DFT results

| Crystal | System | Method | Remark | Thermochemical threshold Eth(0 K) [eV] |
|---|---|---|---|---|
| dissociative electron ionisation of an isolated CoI(CO)3 molecule into Co(CO)3⁺, atomic iodine and 2 outgoing electrons | - | B2GP-PLYP-D3(BJ)//ωB97X-D3(BJ) | not checked against measurements; a ground state's spin is unsure | 9.68 |
| dissociative electron ionisation of an isolated WHF4 molecule into WF4⁺, atomic hydrogen and 2 outgoing electrons | - | PBE0-D3(BJ)//ωB97X-D3(BJ) | not checked against measurements | 11.17 |
| the gas-phase dissociative ionization e⁻ + VCl3(NCO) → VCl3 + NCO⁺ + 2 e⁻ | - | r2SCAN-D4//ωB97X-D3(BJ) | not checked against measurements | 15.27 |
| gas-phase dissociative electron attachment e⁻ + SeCl(OMe) → Se(OMe) + Cl⁻ | - | ωB97M-V//ωB97X-D3(BJ) | not checked against measurements | -0.95 |
| gas-phase dissociative ionization e⁻ + TeCl(OiPr) → Te(OiPr) + Cl⁺ + 2 e⁻ | - | B2GP-PLYP-D3(BJ)//ωB97X-D3(BJ) | not checked against measurements | 15.55 |
| MnH(CO)2⁻ + CO⁺ ion-pair channel of gas-phase MnH(CO)3 under electron impact | - | B2GP-PLYP-D3(BJ)//ωB97X-D3(BJ) | not checked against measurements; a ground state's spin is unsure; spin-contaminated | 14.16 |
| gas-phase dissociative electron attachment e⁻ + 1,3-C4H6 → CH2CHCHCH⁻ + H | parent molecule: 1,3-butadiene | PBE0-D3(BJ)//ωB97X-D3(BJ) | not checked against measurements | 3.65 |
| reaction CH2(SiCl3)2(g) + e⁻ → SiCl3CH2(g) + SiCl3⁻(g) | parent molecule: bis(trichlorosilyl)methane | PBE0-D3(BJ)//ωB97X-D3(BJ) | not checked against measurements | 1.02 |